DFT results

Crystal & Symmetry & Method & net spin moment [μB/atom] \\
\hline
U3O8 & Cmmm & HSE12 & 0.18 \\